Simulation summary

Al2GaInSb4 [Cm]; TPSS; theoretical smallest direct gap: 0.581 eV